DFT results

crystal	symmetry	system	functional	result
UNCl(100) surface	P4/nmm	slab thickness = 15.3 Å	MACE-MPA-0 (machine-learned potential)	specific surface energy 0.70 J/m^2
MoCo<sub>2</sub>Al intermetallic	P4/mmm	neutral carbon interstitial defect, 32-atom supercell	GAM	density of states N(E) averaged over approximately E<sub>F</sub> ± 0.4 eV 0.725 states/eV per atom
Te<sub>2</sub>As<sub>2</sub>S	R-3m	two-dimensional (2D) nanosheet, N = 3 layers	rVV10	cleaving energy 0.44 J/m^2
TeSeO4	Cc	-	hybrid DFT (HSE06)	calculated widest band gap in the vicinity of the Fermi level 4.267 eV; calculated gap between the highest occupied and lowest unoccupied levels 4.267 eV